According to PBEsol (partly with r²SCAN force constants) + T-matrix and Boltzmann transport, N on O's site in bixbyite In2O3 (Ia-3) (charge -1, no free-carrier scattering, 1e20 defects/cm³) (remark: the same calculation in r2SCAN missed its lab check on dopants that give free carriers; the defect's scattering is probably a little low) has a lattice thermal conductivity at 200 K of 21.6 W/(m K), a lattice thermal conductivity at 400 K of 9.09 W/(m K) and a lattice thermal conductivity at 600 K of 6.02 W/(m K).
According to PBEsol (partly with r²SCAN force constants) + T-matrix and Boltzmann transport, a Pb substitutional on Mg in rocksalt magnesia (+2 charge state, 1 × 10²⁰ defects per cm³, excluding phonon scattering by free carriers) (remark: the same calculation in r2SCAN missed its lab check on dopants that give free carriers; the defect's scattering is probably a little low) has a lattice thermal conductivity at 200 K of 44.9 W/(m K), a lattice thermal conductivity at 400 K of 27.3 W/(m K) and a lattice thermal conductivity at 600 K of 18.8 W/(m K).
At the HSE06 (partly with r²SCAN force constants) + T-matrix and Boltzmann transport level, interstitial Pd in diamond cubic Si (Fd-3m) (neutral, 1e20 defects/cm³) (remark: the same calculation in r2SCAN missed its lab check; rough, as an atom is too loosely held to be harmonic) shows a lattice thermal conductivity at 200 K of 82.0 W/(m K), a lattice thermal conductivity at 400 K of 54.2 W/(m K) and a lattice thermal conductivity at 600 K of 40.6 W/(m K).
At the HSE06 (partly with r²SCAN force constants) + T-matrix and Boltzmann transport level, a Fe interstitial in alpha-aluminum oxide (R3̄c) (q = +3, spin 1/2, defects at 1×10²⁶ m⁻³, phonon-electron scattering omitted, mean over crystal directions) (remark: the same calculation in r2SCAN missed its lab check on dopants that give free carriers; the defect's scattering is probably a little low; leaves out scattering by the defect's spin or reorientation) shows a lattice thermal conductivity at 200 K of 43.7 W/(m K), a lattice thermal conductivity at 400 K of 20.2 W/(m K) and a lattice thermal conductivity at 600 K of 14.0 W/(m K).
According to HSE06 (partly with r²SCAN force constants) + T-matrix and Boltzmann transport, a Zr substitutional on Al in 2H-aluminum nitride (orientation-averaged, defect charge -1, spin moment 2 μ_B, concentration 1·10²⁰ cm⁻³, neglecting scattering by free electrons and holes) (remark: the same calculation in r2SCAN missed its lab check on dopants that give free carriers; the defect's scattering is probably a little low; leaves out scattering by the defect's spin or reorientation; from a small supercell, whose images affect the defect strongly) has a lattice thermal conductivity at 200 K of 160 W/(m K), a lattice thermal conductivity at 400 K of 92.4 W/(m K) and a lattice thermal conductivity at 600 K of 68.1 W/(m K).
According to HSE06 (partly with r²SCAN force constants) + T-matrix and Boltzmann transport, Ni on Ga's site in beta-Ga2O3 (C2/m) (octahedral Ga site, charge +1, no free-carrier scattering, 1e20 defects/cm³, averaged over directions) (remark: the same calculation in r2SCAN missed its lab check on dopants that give free carriers; the defect's scattering is probably a little low; the change in the bonds probably reaches beyond the atoms calculated) has a lattice thermal conductivity at 200 K of 24.9 W/(m K), a lattice thermal conductivity at 400 K of 11.2 W/(m K) and a lattice thermal conductivity at 600 K of 7.33 W/(m K).
At the PBEsol (partly with r²SCAN force constants) + T-matrix and Boltzmann transport level, F on P's site in zinc-blende BP (F-43m) (charge -1, 1 unpaired electron, F relaxed off the site, no free-carrier scattering, 1e20 defects/cm³) (remark: the same calculation in r2SCAN missed its lab check on dopants that give free carriers; leaves out scattering by the defect's spin or reorientation; from a small supercell, whose images affect the defect strongly) shows a lattice thermal conductivity at 200 K of 216 W/(m K), a lattice thermal conductivity at 400 K of 106 W/(m K) and a lattice thermal conductivity at 600 K of 77.7 W/(m K).
At the PBEsol (partly with r²SCAN force constants) + T-matrix and Boltzmann transport level, a Pd substitutional on C in 4H-silicon carbide (4H, C(h) site, neutral defects at 1×10²⁰ cm⁻³, directionally averaged) (remark: the same calculation in r2SCAN missed its lab check; from a small supercell, whose images affect the defect strongly) shows a lattice thermal conductivity at 200 K of 178 W/(m K), a lattice thermal conductivity at 400 K of 98.9 W/(m K) and a lattice thermal conductivity at 600 K of 72.8 W/(m K).